Computed values

r²SCAN+rVV10 gives H2O adsorbed on Si(100)-(2×1), with one Cl on each dimer atom (coverage 0.85 per nm², intact) an O-H(ads)···Cl hydrogen bond length (shortest, H···Cl) of 2.33 angstrom and a maximum change in O–H bond length upon adsorption of 0.008 angstrom.
r²SCAN+rVV10 predicts that 1,2,4-triazole adsorbed on TiN(111), with a full layer of NH in the places of the next N (molecularly adsorbed at 1.08 per nm²) (remark: an idealized termination) has a shortest donor-H-to-acceptor distance in N-H···N hydrogen bonds from the surface of 2.22 angstrom, a maximum change in N–H bond length upon adsorption of 0.016 angstrom, a maximum change in C–N bond length upon adsorption of -0.004 angstrom and a maximum adsorption-induced N–N bond length change of -0.001 angstrom.